DFT results

Q: What does transition-state theory on rev-vdW-DF2//r2SCAN+rVV10 give for bis(ethylbenzene)molybdenum adsorbed on a full inhibitor layer of acetic acid (bound by AcOH → C2H3O2* + ½ H2; 5.6 per nm²), less one molecule per cell, on bare TiN(100) (1.78 nm² cell, gas at 10 Pa) (remark: not checked against measurements; with estimated vibrations)?
A: The log10 of the equilibrium site occupancy (fraction of sites) by the intact molecule at 250 °C, neglecting reactions is -7.3.

Q: What does transition-state theory on ωB97M-V//r2SCAN+rVV10 give for CF3COOH adsorbed on amorphous SiO2 with 4.1 OH per nm² (1.45 nm² cell, gas at 10 Pa) (remark: not checked against measurements; one patch of a glass that a learned potential made; the slab has a lower form)?
A: The log10 of the equilibrium site occupancy (fraction of sites) by the intact molecule at 250 °C, neglecting reactions is -5.0.

Task: estimate the transition-state theory on r2SCAN+rVV10 result for trimethylaluminium adsorbed on a full inhibitor layer of bis(dimethylamino)dimethylsilane (bound by SiMe2(NMe2)2 + H* → SiC4H12N* + C2H7N; 1.8 per nm²) on amorphous Al2O3 with 7.2 OH per nm² (1.11 nm² cell, gas at 10 Pa) (remark: not checked against measurements; one patch of a glass that a learned potential made; the slab has a lower form; with estimated vibrations).
Answer: log10 of the equilibrium site occupancy (fraction of sites) by the intact molecule at 250 °C, neglecting reactions -0.1

Task: estimate the transition-state theory on r2SCAN+rVV10 result for (cyclopentadienyl)tris(dimethylamido)hafnium adsorbed on a full inhibitor layer of 1,3-dimethylimidazol-2-ylidene (bound by IMe → C5H7N2* + ½ H2; 3.8 per nm²) on bare Ru(0001) (1.57 nm² cell, gas at 10 Pa) (remark: not checked against measurements; with estimated vibrations).
Answer: log10 of the equilibrium site occupancy (fraction of sites) by the intact molecule at 250 °C, neglecting reactions -9.4

Q: What does transition-state theory on optB88-vdW//r2SCAN+rVV10 give for (cyclopentadienyl)tris(dimethylamido)hafnium adsorbed on a full inhibitor layer of acetylacetone (enol) (bound by Hacac → C5H7O2* + ½ H2; 2.7 per nm²), less one molecule per cell, on pristine W(110) (1.48 nm² periodic slab, gas held at 10 Pa) (remark: not checked against measurements; with estimated vibrations)?
A: The log10 of the equilibrium site occupancy (fraction of sites) by the intact molecule at 250 °C, neglecting reactions is -1.2.

Task: estimate the transition-state theory on optB88-vdW//r2SCAN+rVV10 result for bis(ethylcyclopentadienyl)ruthenium adsorbed on a full inhibitor layer of hexafluoroacetylacetone (enol) (bound by Hhfac + NH2* → C5HO2F6* + NH3; 1.7 per nm²) on a-Si$_{3}$N$_{4}$ surface bearing 4.3 NH$_{2}$ groups and 4.3 NH groups per nm² (1.16 nm² periodic slab, gas held at 10 Pa) (remark: not checked against measurements; one patch of a glass that a learned potential made; the slab has a lower form; with estimated vibrations).
Answer: log10 of the equilibrium site occupancy (fraction of sites) by the intact molecule at 250 °C, neglecting reactions -6.5

Task: estimate the transition-state theory on ωB97M-V//r2SCAN+rVV10 result for H2 adsorbed on a full inhibitor layer of aniline (bound by aniline + OH* → C6H6N* + H2O; 4.2 per nm²) on OH-terminated amorphous HfO$_{2}$ (6.7 OH nm⁻²) (1.19 nm² periodic slab, gas held at 10 Pa) (remark: r2SCAN+rVV10 missed its lab check on layers' densities and losses; one patch of a glass that a learned potential made).
Answer: log10 of the equilibrium site occupancy (fraction of sites) by the intact molecule at 250 °C, neglecting reactions -9.0

Task: estimate the transition-state theory on rev-vdW-DF2//r2SCAN+rVV10 result for trimethylindium adsorbed on a full inhibitor layer of (dimethylamino)trimethylsilane (bound by SiMe3(NMe2) → SiC5H14N* + ½ H2; 2.0 per nm²), less one molecule per cell, on pristine Mo(110) (1.54 nm² periodic slab, gas held at 10 Pa) (remark: not checked against measurements; with estimated vibrations).
Answer: log10 of the equilibrium site occupancy (fraction of sites) by the intact molecule at 250 °C, neglecting reactions -7.6

Task: estimate the transition-state theory on ωB97M-V//r2SCAN+rVV10 result for acetic acid adsorbed on amorphous Ta2O5 with 4.7 OH per nm² (1.27 nm² cell, gas at 10 Pa) (remark: not checked against measurements; one patch of a glass that a learned potential made; the slab has a lower form).
Answer: log10 of the equilibrium site occupancy (fraction of sites) by the intact molecule at 250 °C, neglecting reactions -0.1

Q: What does transition-state theory on optB88-vdW//r2SCAN+rVV10 give for benzenethiol adsorbed on pristine Cu(111) (0.88 nm² periodic slab, gas held at 10 Pa) (remark: not checked against measurements)?
A: The log10 of the equilibrium site occupancy (fraction of sites) by the intact molecule at 250 °C, neglecting reactions is -4.4.